Computed values

ZnInGaP4H4 (P-421m); hybrid DFT (HSE06); cell volume per atom: 19 Å3/atom
InPO3 (P21); vdW-DF3-opt2; cell volume per atom: 16 Å3/atom
La₄Ge₄O₅N₆ (P2₁3, #198); DFT (PBEsol); cell volume per atom: 15 Å3/atom
Na3Ni2TaO6 (C2/m); r2SCAN+U+rVV10; cell volume per atom: 11 Å3/atom